Simulation summary

Within HSE06, the (110) surface of CaScZnGa (space group F-43m) (12.2 Å film) is found to have a calculated band gap of 0.00 eV.
Within HSE12, the (11-20) surface of SrCa2Zn2Ga2 (space group R-3m) (9.0 Å film) is found to have a calculated band gap of 0.00 eV.
Within r2SCAN, Sc5Co (100) (space group C2/m) (slab thickness = 20.3 Å) is found to have a calculated band gap of 0.00 eV.
Within HSE06, Ti2Te3 (100) (space group C2/m) (slab thickness = 12.0 Å) (remark: doubtful) is found to have a calculated band gap of 0.43 eV.
The (110) surface of YRhSb (space group F-43m) (11.4 Å film) was studied in r2SCAN, where its calculated band gap equals 0.00 eV.
The (11-20) surface of AuAg2In (space group P-3m1) (9.1 Å film) was studied in HSEsol, where its calculated band gap equals 0.00 eV.
Within PBEsol, TiCu3AgAl (space group Amm2) is found to have a calculated band gap of 0.00 eV.
perovskite calcium metaplumbate (100) (slab thickness = 11.8 Å) was studied in MS-B86bl, where its calculated band gap equals 0.91 eV.
TiNbC (11-20) (space group R3m) (slab thickness = 6.2 Å) was studied in HSE06, where its calculated band gap equals 0.00 eV.
CrPdAs (10-10) (space group P-62m) (slab thickness = 5.6 Å) was studied in r2SCAN, where its calculated band gap equals 0.00 eV.
InGaSe3 (space group Cc) was studied in HISS, where its calculated band gap equals 2.16 eV.
A sheet of titanium monotelluride (space group P4/nmm) (number of layers: 2) was studied in HISS, where its calculated band gap equals 0.00 eV.